Simulation summary

the Pt3MoSi4 (013) surface (#62) was studied in r2SCAN, where its WF equals 4.8 eV.

BeGeSb2 (#122) was studied in RPBE, where its adsorption energy of atomic hydrogen at the GGA-RPBE level equals -0.14 eV, its adsorption energy of atomic sulfur at the GGA-RPBE level equals -0.55 eV and its ΔE_H* − ΔE_S* (RPBE) equals 0.42 eV.

Within BEEF-vdW, Ge2Sb2Se5 (#164) (compare: mixture) (remark: relaxed again to a volume 10% larger than its try's) is found to have an energy of formation ΔE_f at the BEEF-vdW level of -0.233 eV per atom, a formation energy uncertainty from the BEEF-vdW ensemble of 0.048 eV per atom, an ensemble uncertainty of the reaction energy for formation from the competing phases of 28 meV per atom and a proportion of ensemble members predicting it to be more stable than the competing-phase mixture of 19 %.

Within r2SCAN, the Ga6CuPd2 (01-11) surface (#164) is found to have a surface energy σ of 0.9 J m-2.

The (0001) surface of Ca2NiRh3 (R-3m) was studied in r2SCAN, where its ΔE_H* (r2SCAN) equals -0.83 eV, its CO adsorption energy (r2SCAN) equals -3.228 eV and its r²SCAN adsorption energy difference ΔE_H − ΔE_CO equals 2.40 eV.

Within HSEsol, Cd2HgMgSe4 (#121) is found to have a heat of formation of -0.8 eV per atom.

Zr3HfN4 (#166) was studied in r2SCAN, where its heat of formation equals -1.9 eV per atom.

Within the study of a defect (r²SCAN+rVV10, against HSE06's band edges), the Mg interstitial in Cu2Ba2S3 (#12) is found to have a mid-gap defect formation energy in the most favourable chemical-potential limit of 2.83 eV and an interstitial E_f at E_F = E_g/2 (elemental chemical potential) of 0.25 eV.

the Ni2Sc3 (321) surface (#2) (non-spin-polarized) was studied in r2SCAN, where its WF equals 3.5 eV.

Within HSE06, TiRb2Te3O12 (#166) is found to have a calculated smallest direct gap of 3.71 eV.

The H interstitial in Cd4SeS3 (#31) was studied in the study of a defect (r²SCAN, against HSE06's band edges), where its mid-gap defect formation energy in the most favourable chemical-potential limit equals 1.24 eV.

Within G₀W₀@r²SCAN, before the exciton, SnHfO4 (#65) is found to have a calculated QP gap E_g (G₀W₀, no e–h interaction) of 4.65 eV.